## thermal ALD of TiSi2 on Si-terminated C49-TiSi2(021) (axes a < c < b) from TiCl4, then Si2H6, doses: 10 Pa for 2 s then 100 Pa for 10 s, with 5 s purges
a mean-field microkinetic model on rev-vdW-DF2 (worse than guessing on published processes) results
remark: this model missed its lab check; some by-products' volatility is assumed; self-limited growth
net Si growth per cycle (300 °C): 0.88 atoms/nm²
net Ti growth per cycle (300 °C): 0.44 atoms/nm²
net Si growth per cycle (400 °C): 4.4 atoms/nm²
net Ti growth per cycle (400 °C): 2.2 atoms/nm²